DFT results

[PBE0@PBE] GeSi3 (Imm2): theoretical minimum direct band gap = 1.731 eV
[PBEsol] InGaAlAs3 (P3m1): theoretical minimum direct band gap = 0.162 eV